Q: What does r2SCAN meta-GGA give for La2RhPt3P4 (P-4m2)?
A: The volume is 17.8 Å³/atom.